Simulation summary

hydroxylated α-cristobalite SiO2(101) (4.9 OH/nm², single silanols), etch step (*O)Si(CH3)3 + HF(g) + NH3(g) → *OH + NH3(g) + SiF(CH3)3(g) (HF breaking the last Si-O back bond, with NH3 as the proton's relay), 1.63 nm² cell; HSE06-D3(BJ)//r2SCAN+rVV10 (remark: other bonds change too); calculated gap of the thin slab with its surface states (after the step, with any gaseous product gone) 7.56 eV; highest occupied level of the slab (after the step, with any gaseous product gone, relative to vacuum) -8.88 eV; lowest unoccupied level of the slab (after the step, with any gaseous product gone, relative to vacuum) -1.33 eV
silicon (001)-2x1 passivated with chlorine except at the sites involved, reaction NH3(g) → NH2* + H* (dissociative adsorption) at the two atoms of one dimer (bare Si and bare Si), 2.36 nm² cell; HSE06-D3(BJ)//r2SCAN+rVV10 (remark: its k-points omit Γ, so the gap may be too wide); calculated gap of the thin slab with its surface states (before the step) 1.56 eV; highest occupied level of the slab (before the step, relative to vacuum) -6.32 eV; lowest unoccupied level of the slab (before the step, relative to vacuum) -4.76 eV; calculated gap of the thin slab with its surface states (at the transition state) 2.13 eV; calculated gap of the thin slab with its surface states (with the products adsorbed) 2.27 eV